We ran r2SCAN+U on ZnFeSi2O6 (C2/c) and found that its rms displacement at 298 K (Si, a) is 0.067 Å, its rms displacement at 298 K (Si, b) is 0.073 Å, its rms displacement at 298 K (Si, c) is 0.063 Å, its rms displacement at 298 K (O, a) is 0.086 Å, its rms displacement at 298 K (O, b) is 0.096 Å and its rms displacement at 298 K (O, c) is 0.082 Å.
We ran r2SCAN meta-GGA on SrZrO3 (Pnma) and found that its rms displacement at 298 K (O, a) is 0.092 Å, its rms displacement at 298 K (O, b) is 0.090 Å and its rms displacement at 298 K (O, c) is 0.087 Å.
When RbK2TlI4 (P2/m) is calculated with r2SCAN+rVV10, the rms displacement at 298 K (Rb, a) is 0.192 Å, the rms displacement at 298 K (Rb, b) is 0.180 Å, the rms displacement at 298 K (Rb, c) is 0.183 Å, the rms displacement at 298 K (K, a) is 0.190 Å, the rms displacement at 298 K (K, b) is 0.181 Å and the rms displacement at 298 K (K, c) is 0.193 Å.
We ran r2SCAN meta-GGA on stannite copper cadmium germanium sulfide and found that its rms displacement at 298 K (S, c) is 0.097 Å and its rms displacement at 298 K (S, perpendicular to c) is 0.097 Å.
We ran r2SCAN+U on marinite Li2Co(SO4)2 and found that its rms displacement at 298 K (Li, a) is 0.125 Å, its rms displacement at 298 K (Li, b) is 0.109 Å, its rms displacement at 298 K (Li, c) is 0.120 Å, its rms displacement at 298 K (Co, a) is 0.088 Å, its rms displacement at 298 K (Co, b) is 0.081 Å and its rms displacement at 298 K (Co, c) is 0.091 Å.
We ran r2SCAN meta-GGA on arsenopyrite-type rhodium diantimonide and found that its rms displacement at 298 K (Rh, a) is 0.064 Å, its rms displacement at 298 K (Rh, b) is 0.061 Å, its rms displacement at 298 K (Rh, c) is 0.063 Å, its rms displacement at 298 K (Sb, a) is 0.070 Å, its rms displacement at 298 K (Sb, b) is 0.067 Å and its rms displacement at 298 K (Sb, c) is 0.070 Å.
When CoMn(PO4)2 (P21/m) is calculated with r2SCAN+U, the rms displacement at 298 K (Co, a) is 0.075 Å, the rms displacement at 298 K (Co, b) is 0.069 Å, the rms displacement at 298 K (Co, c) is 0.073 Å, the rms displacement at 298 K (Mn, a) is 0.078 Å, the rms displacement at 298 K (Mn, b) is 0.068 Å and the rms displacement at 298 K (Mn, c) is 0.073 Å.
When BaCa2Si3O9 (P-1) is calculated with r2SCAN meta-GGA, the rms displacement at 298 K (Si, a) is 0.072 Å, the rms displacement at 298 K (Si, b) is 0.075 Å, the rms displacement at 298 K (Si, c) is 0.071 Å, the rms displacement at 298 K (O, a) is 0.092 Å, the rms displacement at 298 K (O, b) is 0.097 Å and the rms displacement at 298 K (O, c) is 0.089 Å.